| crystal | symmetry | system | method | calculated minimum direct band gap [eV] |
|---|---|---|---|---|
| CsHO | Pnma | (100) surface plane, 8.8 Å slab | DFT-HSE06 | 3.979 |
| Sc4GeO8 | C2/m | (100) surface plane, 10.1 Å slab | HISS | 6.648 |